Simulation summary

According to B3LYP-D4/C-PCM with 12 explicit outer waters, [Ru(C$_{2}$H$_{7}$O$_{7}$P$_{2}$)(H$_{2}$O)$_{5}$]²⁺(aq) (octahedral, doublet, ligand bound by 1 phosphoryl O, protonated at alcohol O and phosphoryl O ×3; ligand, in any protonation state: 1-hydroxyethane-1,1-diphosphonate) has an average bond distance between Ru and the phosphoryl O of the ligand of 2.020 Å, a d$_{avg}$(Ru–OH₂) of 2.064 Å, a total number of HBs donated to the outer solvating waters of 11 and a number of hydrogen bonds donated to the solute by outer-shell water molecules of 3. According to B3LYP-D4/C-PCM with 12 explicit outer waters, [Ru(C$_{2}$H$_{5}$O$_{7}$P$_{2}$)(OH)(H$_{2}$O)$_{3}$]− in water (octahedral, doublet, ligand bound by 2 phosphoryl O, protonated at alcohol O and phosphoryl O; ligand, in any protonation state: 1-hydroxyethane-1,1-diphosphonate) has an average bond distance between Ru and the phosphoryl O of the ligand of 2.057 Å, a mean Ru–OH bond distance of 1.959 Å, a d$_{avg}$(Ru–OH₂) of 2.103 Å, a total number of HBs donated to the outer solvating waters of 5 and a number of hydrogen bonds donated to the solute by outer-shell water molecules of 9. According to B3LYP-D4/C-PCM with 12 explicit outer waters, [Ru(P$_{2}$O$_{7}$)(H$_{2}$O)$_{4}$]− in water (octahedral, doublet, ligand bound by 2 phosphoryl O; ligand, in any protonation state: pyrophosphate) has an average bond distance between Ru and the phosphoryl O of the ligand of 2.006 Å, a d$_{avg}$(Ru–OH₂) of 2.092 Å, a total number of HBs donated to the outer solvating waters of 6 and a number of hydrogen bonds donated to the solute by outer-shell water molecules of 10.